{"compound": "La₂Rh₄AuGe₃", "space_group": "P4̄m2, #115", "method": "r²SCAN", "dNN(Rh–Ge) [Å]": 2.42, "dNN(Rh–Au) [Å]": 2.65, "dNN(La–Rh) [Å]": 3.16}
{"compound": "Mo₃FePtN", "space_group": "P2₁3, #198", "method": "r²SCAN", "dNN(Mo–N) [Å]": 2.11, "dNN(Fe–Pt) [Å]": 2.52}
{"compound": "CaReBr₆", "space_group": "R3̄, #148", "method": "r2SCAN+rVV10", "dNN(Re–Br) [Å]": 2.52, "dNN(Ca–Br) [Å]": 2.90}
{"compound": "Er₂GeI₂", "space_group": "P3̄m1, #164", "method": "r2SCAN+rVV10", "dNN(Er–Ge) [Å]": 2.85, "dNN(Er–I) [Å]": 3.12}
{"compound": "ordered Cs₀.₅Na₀.₅HgBr₃", "space_group": "R3̄, #148", "method": "r2SCAN+rVV10", "dNN(Hg–Br) [Å]": 2.82, "dNN(Na–Br) [Å]": 2.92, "dNN(Cs–Br) [Å]": 3.60}
{"compound": "VFe₄Pd", "space_group": "F4̄3m, #216", "method": "r²SCAN", "Fe–Fe nearest-neighbor distance [Å]": 2.38, "dNN(V–Fe) [Å]": 2.80, "dNN(Fe–Pd) [Å]": 2.81}
{"compound": "LaMgNi", "space_group": "P6̄2m, #189", "method": "r²SCAN", "dNN(Mg–Ni) [Å]": 2.65, "dNN(La–Ni) [Å]": 3.02}
{"compound": "CuRhSnSe₄", "space_group": "Imma, #74", "method": "r²SCAN", "dNN(Cu–Se) [Å]": 2.42, "dNN(Rh–Se) [Å]": 2.51, "dNN(Sn–Se) [Å]": 2.67}
{"compound": "ordered In₀.₅Ga₀.₅", "space_group": "C2/m, #12", "method": "r²SCAN", "Ga–Ga nearest-neighbor distance [Å]": 2.62, "dNN(In–Ga) [Å]": 2.86}
{"compound": "ordered Rb₀.₅K₀.₅H", "space_group": "R3̄m, #166", "method": "r²SCAN", "dNN(K–H) [Å]": 2.87, "dNN(Rb–H) [Å]": 2.97}
{"compound": "Ba₂HfS₄", "space_group": "I4/mmm, #139", "method": "r2SCAN+rVV10", "dNN(Hf–S) [Å]": 2.46, "dNN(Ba–S) [Å]": 3.07}
{"compound": "IrTe2Br", "space_group": "R3m", "method": "r2SCAN+rVV10", "dNN(Te–Br) [Å]": 2.56, "dNN(Ir–Te) [Å]": 2.58}